DFT results

As4Se3Te3 in Cm, -1% biaxial strain in the (100) plane
functional: evGW@r2SCAN
theoretical smallest direct gap: 0.807 eV

Ga2AlP3 in P3m1
functional: DSH
theoretical smallest direct gap: 2.585 eV

ZrNb2WP4 in Pmm2
functional: OFR2
formation energy: -0.94 eV/atom

lithium indium oxide (LiInO2) in I-42d
functional: r2SCAN meta-GGA
density: 4.971 g/cm³
mean distance to the nearest neighbour: 2.013 Å
lattice constant a: 4.599 Å
lattice constant c: 9.714 Å
mean distance from the In site to its 4 nearest neighbours: 2.064 Å

Pb3HgTe4 in R3m
functional: r2SCAN+rVV10
theoretical smallest direct gap: 0.828 eV

CdZn3S2Se2 in Amm2
functional: DFT (PBEsol)
theoretical smallest direct gap: 1.085 eV

In5AlN6 in Pmm2
functional: r2SCAN meta-GGA
remark: without LO-TO splitting
highest zone-center phonon frequency: 675 cm-1

rock-salt beryllium oxide
functional: AFQMC
cohesive energy: 5.667 eV/atom
observed: BeO (P63mc): cohesive energy = 282.8 kcal/mol

GaSc2Au in Fm-3m
functional: r2SCAN+SOC
formation energy: -0.78 eV/atom

ScGaAlN3 in Imm2
functional: PBEsol on HSE06 bands+SOC
electron mobility at 300 K (mean over directions): 145.1 cm²/(V s)
electron mobility at 300 K (in the strained plane, on average): 109.0 cm²/(V s)
electron mobility at 300 K (normal to the strained plane): 217.3 cm²/(V s)
hole mobility at 300 K (mean over directions): 104.6 cm²/(V s)
hole mobility at 300 K (in the strained plane, on average): 122.6 cm²/(V s)
hole mobility at 300 K (normal to the strained plane): 68.73 cm²/(V s)

Ga2Al5As4Sb3 in R3m
functional: DFT (PBEsol)
lowest optical phonon at the zone centre (negative if imaginary): 30.76 cm⁻¹

AgCuZnSiSe4 in I-4
functional: DFT-LDA
lowest optical phonon at the zone centre (negative if imaginary): 46.65 cm⁻¹

HfIr2B2 in I4/mmm
functional: HSE06 hybrid DFT
elastic constant C33: 489.2 GPa
elastic constant C44: 172.0 GPa
Poisson's ratio (Hill average): 0.258
longitudinal speed of sound in a polycrystal: 5.717 km/s
transverse speed of sound in a polycrystal: 3.266 km/s
elastic Debye temperature: 469.0 K

AgNiZn2 in P4/mmm
functional: HSE06 hybrid DFT
remark: without LO-TO splitting
highest zone-center phonon frequency: 211 cm-1

LaAuZnSb2 in P3m1
functional: HSE06 hybrid DFT
elastic constant C33: 76.42 GPa
elastic constant C44: 23.12 GPa
Poisson's ratio (Hill average): 0.276
longitudinal speed of sound in a polycrystal: 3.570 km/s
transverse speed of sound in a polycrystal: 1.987 km/s
elastic Debye temperature: 217.1 K

Zn2SbBr in P-4m2
functional: r2SCAN meta-GGA
theoretical band gap: 1.32 eV